Within r2SCAN, RhTe (space group Fm-3m) is found to have an E_f of -0.11 eV per atom. LiMgN (space group P4/nmm) was studied in rev-vdW-DF2, where its E_f equals -0.60 eV per atom. Within r2SCAN+rVV10, ordered TlBr0.75Cl0.25 (space group P4/mmm) is found to have a mean atomic volume of 29.9 Å³/atom. Within r2SCAN+rVV10, CaRe2Si2 (space group I4/mmm) is found to have an E_f of -0.32 eV per atom. InBi (space group P4/nmm) was studied in r2SCAN, from the optical spectrum, where its conduction-electron plasma energy equals 3.31 eV. Within r2SCAN+rVV10, vacancy-ordered double perovskite Rb2PtI6 is found to have a density ρ of 5.36 g/cc, an E_compound − E_competing phases of -56 meV atom⁻¹ and an E_coh of 2.74 eV per atom. CaSnTeO6 (space group P312) was studied in r2SCAN, where its electron density-of-states effective mass equals 0.44 mₑ, its electron effective mass in the lightest direction equals 0.40 mₑ, its largest principal value of the conduction-band effective mass tensor equals 0.55 mₑ, its splitting between the lowest and next conduction bands at the conduction band minimum equals 3.17 eV, its hole DOS mass equals 7.88 mₑ and its hole effective mass in the lightest direction equals 3.11 mₑ. Sb2O3 (space group P21/c) was studied in r2SCAN, where its magnetic moment per atom equals 0.00 Bohr magnetons per atom. When PbS (rock salt) is measured, the band gap is 0.4 eV (end member of PbS-SrS alloy series). Within r2SCAN, PbS (space group C2/m) is found to have a theoretical bandgap energy of 1.04 eV. BiScO3 (space group R3c) was studied in r2SCAN, where its density ρ equals 7.27 g/cc and its E_coh equals 5.51 eV per atom. In the lab, TlSbSe2 (monoclinic, P21) shows a band gap of 0.82 eV (single crystal). Within r2SCAN with spin-orbit coupling, TlSbSe2 (space group R3m) is found to have a r2SCAN+SOC band gap of 0.14 eV. KScS2 (space group R-3m) was studied in r2SCAN, where its electronic part of the relative permittivity (ε_el) equals 5.14.